{"compound": "α-aluminum(III) oxide", "system": "C incorporated on the O sublattice next to Cl incorporated on the O sublattice, charge +1, atom: C with 4 Al at 1.97 to 2.08 Å and 1 Cl at 1.99 Å, part of the defect", "method": "r2SCAN ΔSCF", "remark": "such values missed their lab check", "initial-state C 1s binding-energy shift with respect to the C_Al defect with charge +1 [eV]": -7.63}
{"compound": "Ru(0001)-(2×2) with 0.25 ML of O in hcp sites", "system": "C atom (bonded to 3 H and C; C-C 1.52 Å) of intact adsorbed SiMe3(NEt2), coverage 0.99 per nm²", "method": "r2SCAN ΔSCF on r2SCAN+rVV10 geometries", "remark": "not checked against measurements", "initial-state part of the C 1s shift (relative to C bonded to 3 H and C in gaseous SiMe3(NEt2), after adding the adsorbate-free surface's work function) [eV]": 1.15}
{"compound": "clean TiN(100) surface", "system": "C atom (bonded to 3 H and C) of intact adsorbed BuSH, coverage 0.86 per nm²", "method": "r2SCAN ΔSCF on r2SCAN+rVV10 geometries", "remark": "not checked against measurements", "initial-state part of the C 1s shift (relative to C bonded to 3 H and C in gaseous BuSH, after adding the adsorbate-free surface's work function) [eV]": 0.34}
{"compound": "Si(100)-p(2×2) (clean, buckled dimers)", "system": "C atom (bonded to 2 H, O and C; C-O 1.50 Å, C-C 1.50 Å) of intact adsorbed Si(OEt)4, coverage 0.85 per nm²", "method": "r2SCAN ΔSCF on r2SCAN+rVV10 geometries", "remark": "not checked against measurements; at best metastable, as a reacted form is lower", "initial-state part of the C 1s shift (relative to C bonded to 2 H, O and C in gaseous Si(OEt)4) [eV]": 1.99}
{"compound": "OH-terminated m-HfO2(-111) (terminal OH: 2.3 nm⁻², bridging OH: 2.3 nm⁻²)", "system": "C atom (in C2F3O2; bonded to 2 O and C) of the adsorbed product of the step OH* + CF3COOH → O2CCF3* + H2O, coverage 0.76 per nm²", "method": "r2SCAN ΔSCF on r2SCAN+rVV10 geometries", "remark": "not checked against measurements; the product may have lower forms", "initial-state contribution to the C 1s core-level shift relative to C bonded to 2 O and C in gas-phase CF3COOH [eV]": -0.14}
{"compound": "bare Mo(110)", "system": "C atom (in C3H7Si; bonded to 3 H and C) of reacted Si(nPr)Cl3 (split into C3H7Si (on Mo) and 3 × Cl (on Mo)), coverage 0.89 per nm²", "method": "r2SCAN ΔSCF on r2SCAN+rVV10 geometries", "remark": "not checked against measurements; other products may be lower", "initial-state part of the C 1s shift (relative to C bonded to 3 H and C in gaseous Si(nPr)Cl3, after adding the adsorbate-free surface's work function) [eV]": 0.06}